RPBE gives BCT-ZnO (under uniaxial strain of -1% in the [001] direction) an energy relative to the unstrained cell of 0.729 meV/atom and a uniaxial stress, positive in tension of -1.653 GPa.
r2SCAN predicts that TaNbCN in P3m1 (-1.2% uniaxial strain along [0001]) has a density of states within about 0.2 eV of the Fermi level of 0.483 states/eV per atom, a mean Fermi velocity of 3.940 10⁵ m/s, an energy relative to the unstrained cell of 4.091 meV/atom and a uniaxial stress, positive in tension of -9.779 GPa.
TPSS predicts that ScTi3C4 in #65 (under biaxial strain of -3% in the (010) plane) has a density of states within about 0.2 eV of the Fermi level of 0.246 states/eV per atom.
vdW-DF-cx predicts that an isolated sheet of WMoTe4 has a calculated smallest direct gap of 1.075 eV.
PBE predicts that Al4ZrC4 in P-3m1 (-3% uniaxial strain along [1-100]) has a calculated band gap of 0.00 eV.
PBEsol predicts that Si4CGe3 in #38 has a volume of 18.3 Å³/atom.
PBE gives InScSi2O7 in #5 a volume of 12.1 Å³/atom.
MACE-MPA-0 (machine-learned potential) gives Ca3ZrCAs2 in #187 a volume of 25.5 Å³/atom.
HSE06 gives TiSnS3Se in #156 (under biaxial strain of +2.4% in the (0001) plane) (remark: doubtful: the step to a band edge, which was taken from another method's bands, may not hold here) a calculated band gap of 0.83 eV.
HSE06 predicts that an isolated sheet of V2O5 (uniaxially strained by +3% along a shortest lattice vector, transverse dimensions unchanged) has a calculated band gap of 3.59 eV.
GFN1-xTB (tight binding) gives PbSi7C8 in P3m1 a calculated smallest direct gap of 2.412 eV.
LDA gives HfTi2VO8 in #65 a longest distance from V to its first shell of neighbours of 1.953 Å.